Computed values

NdMn4Al8 in I4/mmm by r2SCAN meta-GGA => volume 15.8 Å³/atom
Cs3P2 in C2/c by HSEsol => volume 36.8 Å³/atom